DFT results

crystal; space group; case; theory; remark; result
Zr2Co3Si4; P21/c; Ta_Zr, 1/8 substitution; HSE06; -; D(E) averaged from about 0.4 eV below to about 0.4 eV above E_F 0.333 states/eV per atom
Pu2O3 (plutonium(III) oxide); P-3m1; neutral H_i, 30-atom simulation cell; r2SCAN; doubtful; "D(E) averaged from about 0.4 eV below to about 0.4 eV above E_F 0.787 states/eV per atom; degree of spin polarisation around E_F 100 %"
Fe2AlGe; Pm-3m; -; r2SCAN; -; D(E) averaged from about 0.4 eV below to about 0.4 eV above E_F 0.867 states/eV per atom
ZrPtAl; P-62m; -; mTASK; -; D(E) averaged from about 0.4 eV below to about 0.4 eV above E_F 0.500 states/eV per atom
Zn7Al; P-6m2; In_Zn (site 3 of 3), 1/21 substitution; HISS; -; D(E) averaged from about 0.4 eV below to about 0.4 eV above E_F 0.201 states/eV per atom
Mn2Fe2Co; I4/mmm; Re_Mn, 1/10 substitution; PBEsol; -; "D(E) averaged from about 0.4 eV below to about 0.4 eV above E_F 1.138 states/eV per atom; degree of spin polarisation around E_F 14.85 %; net μ_spin per cell 43.72 Bohr magnetons; largest local spin magnetic moment μ_spin 2.580 Bohr magnetons"
Hf2Nb2Ti3C7; R-3m; B_C (next to 3 Hf and 3 Nb), 4.76% B doping; r2SCAN; -; D(E) averaged from about 0.4 eV below to about 0.4 eV above E_F 0.205 states/eV per atom
Y3Sc2; R-3m; neutral Y_Sc, 35-atom simulation cell; LDA; -; D(E) averaged from about 0.4 eV below to about 0.4 eV above E_F 1.705 states/eV per atom